DFT results

LiBa2CuP2 (P-6m2) | DFT-HSE06 | computed band-gap energy: 0.99 eV
AgSbP<sub>2</sub>S<sub>6</sub> (P-1) | r2SCAN+rVV10 | computed band-gap energy: 1.35 eV
YSc<sub>5</sub>Pd<sub>6</sub> (Cmmm) | DFT-r2SCAN | computed band-gap energy: 0.00 eV
Bi<sub>2</sub>MoO<sub>6</sub> (Cmce) | DFT-HSE06 | computed band-gap energy: 0.98 eV; vs experiment: Bi2MoO6 (Pca21): band gap = 2.7 eV (direct, approximate)
Sr2LaPaAs4 (P2/m) | DFT-HSE06 | computed band-gap energy: 0.67 eV
C<sub>14</sub>H<sub>13</sub>CuN<sub>2</sub>O<sub>6</sub>P (P-1) | r2SCAN+rVV10 | computed band-gap energy: 1.86 eV
C<sub>11</sub>H<sub>8</sub>N<sub>2</sub>OPbS (P-1) | DFT-HSE06 | computed band-gap energy: 3.09 eV
tin tetrafluoride (I4<sub>1</sub>/amd) | DFT-HSE06 | computed band-gap energy: 5.73 eV
CuCrTaO<sub>6</sub> (P4<sub>2</sub>nm) | r2SCAN+U | computed band-gap energy: 0.22 eV
RbCrIO6 (C2) | DFT-r2SCAN | computed band-gap energy: 1.00 eV
BaCdAs<sub>2</sub>O<sub>7</sub> (P-1) | DFT-r2SCAN | computed band-gap energy: 3.48 eV
SrAg<sub>4</sub>Sb<sub>2</sub> (R-3m) | DFT-HSE06 | computed band-gap energy: 0.00 eV